Simulation summary

Within r2SCAN meta-GGA, marcasite-type OsTe2 is found to have a mean κ_lat at 300 K with no phonon–isotope scattering (r2SCAN phonon BTE) of 33.67 W/m-K and a Γ_4ph/Γ_total of heat-carrying phonons at 300 K (r2SCAN, BTE) of 5 %.
Within r2SCAN meta-GGA, ThNCl (P4/nmm) is found to have a mean κ_lat at 300 K with no phonon–isotope scattering (r2SCAN phonon BTE) of 8.02 W/m-K and a Γ_4ph/Γ_total of heat-carrying phonons at 300 K (r2SCAN, BTE) of 10 %.